compound & case & theory & remark & result \\
\hline
a-SiO$_{2}$ with an OH site density of 4.1 sites/nm² & reaction W(CO)6 → W(CO)5* + CO at a full inhibitor layer of (dimethylamino)trimethylsilane (bound by SiMe3(NMe2) + H* → SiC3H9* + C2H7N; 2.8 per nm²), less one molecule per cell,, cell footprint 1.45 nm², gas pressure set to 10 Pa & transition-state theory on HSE06-D3(BJ)//r2SCAN+rVV10 & not checked against measurements; one patch of a glass that a learned potential made; the slab has a lower form; with estimated vibrations & Arrhenius activation energy E$_{a}$ with the adsorbed state as initial state, T = 250 °C 1.69 eV; base-10 logarithm of the unimolecular rate constant from the adsorbed state in s⁻¹ at 250 °C -4.1; log10 of the reverse rate constant in s⁻¹ at 250 °C 8.1; k$_{B}$ T² d ln k$_{des}$/dT for the gaseous product at 250 °C 0.08 eV; log10(k$_{des}$/s⁻¹) of the gaseous product at 250 °C 12.9; log10 of the reactive uptake coefficient at 250 °C -14.9 \\
amorphous HfO2 with 6.7 OH per nm² & reaction O-H* + HfCl4 → O-HfCl3* + HCl at a full inhibitor layer of butanethiol (bound by BuSH + OH* → C4H9S* + H2O; 3.3 per nm²), less one molecule per cell,, 1.19 nm² cell, gas at 10 Pa & transition-state theory on r2SCAN+rVV10 & not checked against measurements; an unconfirmed saddle; one patch of a glass that a learned potential made; with estimated vibrations & Arrhenius activation energy E$_{a}$ with the adsorbed state as initial state, T = 250 °C 0.85 eV; log10 of the frequency factor for reaction of the adsorbed molecule in s⁻¹ at 250 °C 13.1; base-10 logarithm of the unimolecular rate constant from the adsorbed state in s⁻¹ at 250 °C 4.9; log10 of the reverse rate constant in s⁻¹ at 250 °C 9.0; log10 of the reactive uptake coefficient at 250 °C 0.0 \\
a-Si$_{3}$N$_{4}$ surface bearing 4.3 NH$_{2}$ groups and 4.3 NH groups per nm² & reaction C4H7O2* + H2 → nPrCOOH + H* at a full inhibitor layer of butanoic acid (bound by nPrCOOH + NH2* → C4H7O2* + NH3; 4.3 per nm²), cell footprint 1.16 nm², gas pressure set to 10 Pa & transition-state theory on optB88-vdW//r2SCAN+rVV10 & r2SCAN+rVV10 missed its lab check on layers' densities and losses; its edge-sharing tetrahedra may be unusually reactive; one patch of a glass that a learned potential made; the slab has a lower form & Arrhenius activation energy E$_{a}$ with the adsorbed state as initial state, T = 250 °C 1.93 eV; base-10 logarithm of the unimolecular rate constant from the adsorbed state in s⁻¹ at 250 °C -8.7; log10 of the reverse rate constant in s⁻¹ at 250 °C -0.8; k$_{B}$ T² d ln k$_{des}$/dT for the gaseous product at 250 °C 0.91 eV; log10(k$_{des}$/s⁻¹) of the gaseous product at 250 °C 8.9; log10 of the reactive uptake coefficient at 250 °C -21.1 \\
Ru(0001) with a (2×2) overlayer of 0.25 ML O in hcp hollow sites & reaction SiMe3(NMe2) → C5H14NSi* + H* (by C-H scission, on the surface's metal atoms; SiMe3(NMe2) = (dimethylamino)trimethylsilane), cell footprint 1.01 nm², gas pressure set to 10 Pa & transition-state theory on r2SCAN+rVV10 & this method missed its lab check on sticking probabilities & Arrhenius activation energy E$_{a}$ with the adsorbed state as initial state, T = 250 °C 0.41 eV; log10 of the frequency factor for reaction of the adsorbed molecule in s⁻¹ at 250 °C 13.9; base-10 logarithm of the unimolecular rate constant from the adsorbed state in s⁻¹ at 250 °C 10.0; log10 of the reverse rate constant in s⁻¹ at 250 °C 12.1; log10 of the reactive uptake coefficient at 250 °C 0.0 \\
bare W(110) & reaction Ru(tmm)(CO)3 → C7H5O3Ru* + H* (by C-H scission; Ru(tmm)(CO)3 = tricarbonyl(trimethylenemethane)ruthenium) at a full inhibitor layer of aniline (bound by aniline → C6H6N* + ½ H2; 2.0 per nm²), 1.48 nm² cell, gas at 10 Pa & transition-state theory on optB88-vdW//r2SCAN+rVV10 & not checked against measurements; with estimated vibrations & Arrhenius activation energy E$_{a}$ with the adsorbed state as initial state, T = 250 °C 3.45 eV; base-10 logarithm of the unimolecular rate constant from the adsorbed state in s⁻¹ at 250 °C -20.1; log10 of the reactive uptake coefficient at 250 °C 0.0 \\
clean copper (111) surface & reaction HfCl4 → HfCl3* + Cl* at a full inhibitor layer of acetylacetone (enol) (bound by Hacac → C5H7O2* + ½ H2; 2.7 per nm²), cell footprint 1.48 nm², gas pressure set to 10 Pa & transition-state theory on rev-vdW-DF2//r2SCAN+rVV10 & not checked against measurements; the inhibitors move aside, over an unknown barrier; with estimated vibrations & Arrhenius activation energy E$_{a}$ with the adsorbed state as initial state, T = 250 °C 0.26 eV; base-10 logarithm of the unimolecular rate constant from the adsorbed state in s⁻¹ at 250 °C 10.6; log10 of the reverse rate constant in s⁻¹ at 250 °C 5.0; log10 of the reactive uptake coefficient at 250 °C 0.0 \\
monoclinic ZrO$_{2}$($\bar{1}$11), hydroxylated (4.5 bridging OH per nm²) & reaction C4H12NOSi* + H2O → C4H13NOSi + OH* at a full inhibitor layer of bis(dimethylamino)dimethylsilane (bound by SiMe2(NMe2)2 + H* → SiC4H12N* + C2H7N; 2.3 per nm²), cell footprint 1.33 nm², gas pressure set to 10 Pa & transition-state theory on rev-vdW-DF2//r2SCAN+rVV10 & r2SCAN+rVV10 missed its lab check on layers' densities and losses; a higher saddle may lie on the way & Arrhenius activation energy E$_{a}$ with the adsorbed state as initial state, T = 250 °C 1.32 eV; base-10 logarithm of the unimolecular rate constant from the adsorbed state in s⁻¹ at 250 °C -0.1; log10 of the reverse rate constant in s⁻¹ at 250 °C 3.1; log10 of the reactive uptake coefficient at 250 °C -9.1 \\
bare Mo(110) & reaction Mo(NtBu)2(NMe2)2 → Mo(NtBu)(NMe2)2* + NtBu* (Mo(NtBu)2(NMe2)2 = bis(tert-butylimido)bis(dimethylamido)molybdenum), 1.54 nm² cell, gas at 10 Pa & transition-state theory on r2SCAN+rVV10 & this method missed its lab check on sticking probabilities & Arrhenius activation energy E$_{a}$ with the adsorbed state as initial state, T = 250 °C 0.48 eV; log10 of the frequency factor for reaction of the adsorbed molecule in s⁻¹ at 250 °C 13.8; base-10 logarithm of the unimolecular rate constant from the adsorbed state in s⁻¹ at 250 °C 9.2; log10 of the reverse rate constant in s⁻¹ at 250 °C 0.2; log10 of the reactive uptake coefficient at 250 °C 0.0 \\
a-Al$_{2}$O$_{3}$ with an OH site density of 7.2 sites/nm² & reaction O-H* + SiMe3Cl → O-SiMe3* + HCl (SiMe3Cl = chlorotrimethylsilane), cell footprint 1.11 nm², gas pressure set to 10 Pa & transition-state theory on HSE06-D3(BJ)//r2SCAN+rVV10 & r2SCAN+rVV10 missed its lab check on sticking probabilities; a lower path may exist; one patch of a glass that a learned potential made; other bonds change too; the slab has a lower form & Arrhenius activation energy E$_{a}$ with the adsorbed state as initial state, T = 250 °C 0.49 eV; base-10 logarithm of the unimolecular rate constant from the adsorbed state in s⁻¹ at 250 °C 6.2; log10 of the reverse rate constant in s⁻¹ at 250 °C 6.5; log10 of the reactive uptake coefficient at 250 °C -3.1 \\
bare TiN(100) surface & reaction [C4H9S]* + MoOCl4 → Cl* + [C4H9S]MoOCl3 at a full inhibitor layer of butanethiol (bound by BuSH → C4H9S* + ½ H2; 5.6 per nm²), cell footprint 1.78 nm², gas pressure set to 10 Pa & transition-state theory on rev-vdW-DF2//r2SCAN+rVV10 & not checked against measurements; from a constrained structure, not a true saddle; its electronic state is in doubt; the adsorbed precursor is ionized, so this holds only at about one per cell; the products lie above the transition state; the reference layer relaxed to a lower form; the top may be a constrained point on the way into the layer; with estimated vibrations & Arrhenius activation energy E$_{a}$ with the adsorbed state as initial state, T = 400 °C 2.23 eV; base-10 logarithm of the unimolecular rate constant from the adsorbed state in s⁻¹ at 400 °C -5.8 \\
Si(100)-(2×1):H with one H per dimer atom & reaction Si-H* + Ru(dmbd)(CO)3 → Si-Ru(CO)3(dmbd·H)* (Ru(dmbd)(CO)3 = tricarbonyl(2,3-dimethylbutadiene)ruthenium), cell footprint 1.18 nm², gas pressure set to 10 Pa & transition-state theory on HSE06-D3(BJ)//r2SCAN+rVV10 & r2SCAN+rVV10 missed its lab check on sticking probabilities; the saddle may be that of another motion & Arrhenius activation energy E$_{a}$ with the adsorbed state as initial state, T = 250 °C 1.41 eV; base-10 logarithm of the unimolecular rate constant from the adsorbed state in s⁻¹ at 250 °C -1.1; log10 of the reverse rate constant in s⁻¹ at 250 °C 0.4; log10(r$_{fwd}$ / s⁻¹) per site at 250 °C, reverse reaction neglected -9.4 \\
amorphous TiO2 with 4.1 OH per nm² & reaction O-H* + Ru(dmbd)(CO)3 → O-Ru(CO)3(dmbd·H)* (Ru(dmbd)(CO)3 = tricarbonyl(2,3-dimethylbutadiene)ruthenium), 1.46 nm² cell, gas at 10 Pa & transition-state theory on HSE06-D3(BJ)//r2SCAN+rVV10 & r2SCAN+rVV10 missed its lab check on sticking probabilities; a lower path may exist; one patch of a glass that a learned potential made & Arrhenius activation energy E$_{a}$ with the adsorbed state as initial state, T = 250 °C 0.74 eV; base-10 logarithm of the unimolecular rate constant from the adsorbed state in s⁻¹ at 250 °C 5.5; log10 of the reverse rate constant in s⁻¹ at 250 °C 10.6; log10(r$_{fwd}$ / s⁻¹) per site at 250 °C, reverse reaction neglected 1.9 \\
bare Pt(111) & reaction [C2H4O]H* + MoO2Cl2 → [C2H4O]MoO2Cl* + HCl at a full inhibitor layer of ethanol (bound by EtOH → C2H5O* + ½ H2; 4.2 per nm²), 1.67 nm² cell, gas at 10 Pa & transition-state theory on rev-vdW-DF2//r2SCAN+rVV10 & not checked against measurements; an unconfirmed saddle; the reference layer relaxed to a lower form; with estimated vibrations & Arrhenius activation energy E$_{a}$ with the adsorbed state as initial state, T = 400 °C 0.40 eV; base-10 logarithm of the unimolecular rate constant from the adsorbed state in s⁻¹ at 400 °C 10.2; log10 of the reverse rate constant in s⁻¹ at 400 °C 11.4; log10 of the reactive uptake coefficient at 400 °C -5.0 \\
AlN(0001) with a mixed 3:1 NH$_{2}$:NH$_{3}$ termination, one group on every top Al atom & reaction N-H* + butanal → N-(butanal·H)*, cell footprint 1.00 nm², gas pressure set to 10 Pa & transition-state theory on r2SCAN+rVV10 & this method missed its lab check on sticking probabilities; a lower, reacted state exists; the polar slab has an unscreened field & Arrhenius activation energy E$_{a}$ with the adsorbed state as initial state, T = 250 °C 0.66 eV; log10 of the frequency factor for reaction of the adsorbed molecule in s⁻¹ at 250 °C 10.6; base-10 logarithm of the unimolecular rate constant from the adsorbed state in s⁻¹ at 250 °C 4.3; log10 of the reverse rate constant in s⁻¹ at 250 °C 11.8; log10(r$_{fwd}$ / s⁻¹) per site at 250 °C, reverse reaction neglected -3.9 \\